DFT results

GGA-PBE predicts that MgLiNaC₂O₆ [R3] has a Debye temperature derived from elastic moduli of 524.2 K.
SevenNet-0 (machine-learned potential) predicts that Ta₂ScYO₈ [P2] has a Debye temperature derived from elastic moduli of 402.8 K.
PET-OMAD-S (machine-learned potential) gives Te₅Se₃ [I4/mmm] a Debye temperature derived from elastic moduli of 165.7 K.
GGA-PBEsol gives AlGaInScO₆ [R3] a Debye temperature derived from elastic moduli of 613.8 K.